gas-phase reaction Cu(hfac)2 → Cu(hfac) + hfac, hfac: hexafluoroacetylacetonate | a collision-limit estimate on ωB97M-V//PBE0-D3(BJ) with Lindemann falloff (remark: not checked against measurements) | log10 of the upper-bound rate coefficient in s⁻¹ (300 °C, 100 Pa N2 buffer gas): -6.3
SiH3Cl adsorbed on δ-Ni2Si(100) (b < a < c setting) with Ni termination | detailed balance with unit sticking on r²SCAN+rVV10//rev-vdW-DF2 (remark: the same calculation in rev-vdW-DF2 missed its lab check on binding energies) | log10 of the desorption rate constant in s⁻¹ at 200 °C: -5.4 | log10 of the desorption rate constant in s⁻¹ at 300 °C: -1.6 | log10 of the desorption rate constant in s⁻¹ at 400 °C: 1.1
a vacancy of As in free-standing monolayer arsenene (buckled honeycomb) | DFT-HSE06 (remark: such sites, shapes and spins missed their lab check) | total spin magnetization for charge state +1: 0.0 μ_B | total spin magnetization for charge state 0: 1 μ_B | total spin magnetization for charge state -1: 2 μ_B
second intermediate in the aqueous cleavage of the Si-N bond of SiF3-N(SiH3)2 (a cluster model of silicon nitride) by water (helped by F⁻), 3 further explicit waters, etchant at 1 mol/L, associative path; at this point: adduct | B3LYP-D4/C-PCM | internuclear distance of the scissile Si–N bond to the leaving group: 1.802 Å | Si–O distance to the incoming group: 1.963 Å | angle θ between the newly formed bond and the bond to the leaving group (LG): 179 degrees
H/Si(110) surface, H-covered everywhere but the reaction site, reaction CH3* + H* → CH4(g) (recombinative desorption) at two bonded surface atoms (Ge-CH3 and Ge-H), 1.25 nm² cell | transition-state theory on HSE06-D3(BJ)//r²SCAN+rVV10 with a ωB97M-V cluster correction (remark: r2SCAN+rVV10 missed its lab check on barriers) | base-10 logarithm of the rate constant (s⁻¹) at 400 °C, with the start of the path as the reference state: -7.6 | base-10 logarithm of the rate constant (s⁻¹) at 600 °C, with the start of the path as the reference state: -2.7 | base-10 logarithm of the rate constant (s⁻¹) at 800 °C, with the start of the path as the reference state: 0.4 | base-10 logarithm of the rate constant (s⁻¹) at 1000 °C, with the start of the path as the reference state: 2.5
Ruddlesden-Popper form of Ba2ZrO4, (001) film at 0% biaxial strain, space group I4/mmm | r²SCAN+rVV10 (remark: not checked against measurements; functionals give different space groups) | effective coordination number (ECN) of zirconium: 6 | Δr_max(Zr) from the ideal site: 0.00 Å | Δr_max(O) from the ideal site: 0.04 Å
the gas-phase dissociative ionization e⁻ + SiFClI2 → SiFI2⁺ + Cl + 2 e⁻ | r²SCAN-D4//ωB97X-D3(BJ) (remark: not checked against measurements) | 0 K thermochemical threshold energy: 12.07 eV
B2 MgAg (Pm-3m) | r²SCAN with spin–orbit coupling + Boltzmann transport (remark: the same calculation in r2SCAN missed its lab check) | ρph(295 K): 3.73 μΩ-cm | ρph(373 K): 4.78 μΩ-cm | ρph(673 K): 8.77 μΩ-cm
gaseous TiCp(NH2)3, name: triamido(cyclopentadienyl)titanium | B2GP-PLYP-D3(BJ)//ωB97X-D3(BJ) (remark: not checked against measurements) | ionization energy without geometry relaxation: 8.31 eV | AIE (cation rearranges): 8.06 eV | adiabatic electron affinity: 0.10 eV | vertical electron detachment energy of the anion: 0.60 eV
monoclinic HfO2 (P21/c), Fe on Hf's site, charge +1, spin 5/2, about C1 symmetry | r²SCAN on HSE06 geometries | total spin population on the Fe atoms: 3.49 electrons | total spin population on the Hf atoms: 0.00 electrons | total spin population on the O atoms: 1.51 electrons
O_i at an asymmetric Σ27 GB in bcc W ((1 -4 1)/(-11 -4 5), 35.4°), site ranked 12 of 88 from the most stable by a learned potential, 0.78 solute atoms per nm² | DFT-r2SCAN (remark: not checked against measurements) | solute energy relative to that at its most favourable site in bulk W (negative values indicate a segregation tendency): -2.55 eV
α-cristobalite SiO2(101) with 4.9 single Si-OH groups per nm², reaction O-Hf(MeCp)2(OMe)* + H2O + H2O → O-Hf(MeCp)2(OH)* + MeOH + H2O (co-reactant's ligand exchange; following O-H* + Hf(MeCp)2Me(OMe) → O-Hf(MeCp)2(OMe)* + CH4; the grafted Hf is bonded to one O of the surface), 1.63 nm² cell | transition-state theory on rev-vdW-DF2//r²SCAN+rVV10 (remark: r2SCAN+rVV10 missed its lab check on barriers; a higher saddle may lie on the way; the products lie above the transition state) | log₁₀ of the first-order rate constant for reaction from the adsorbed state, in s⁻¹, at 100 °C: 1.1 | log₁₀ of the first-order rate constant for reaction from the adsorbed state, in s⁻¹, at 200 °C: 3.2 | log₁₀ of the first-order rate constant for reaction from the adsorbed state, in s⁻¹, at 300 °C: 4.6 | log₁₀ of the first-order rate constant for reaction from the adsorbed state, in s⁻¹, at 400 °C: 5.6